First-principles data

LaLuCu2O2Se2 (P4mm, No. 99), -1% (100) biaxial strain
functional: r²SCAN
remark: without LO-TO splitting
top zone-centre optical mode: 499 1/cm

VPbO2 (R-3m, No. 166), +1% [1-100] uniaxial strain
functional: r²SCAN
remark: without LO-TO splitting
top zone-centre optical mode: 520 1/cm